Computed values

r2SCAN run on Ta4N5 in I4/m, interstitial carbon (C_i) diffusion, on the way C takes a site of N and pushes that atom out, at the highest saddle for diffusion along [001], C next to 1 N finished: shortest carbon-nitrogen distance = 1.37 Å, shortest distance from C to any N site of the undistorted host lattice = 1.40 Å, C hop length = 0.71 Å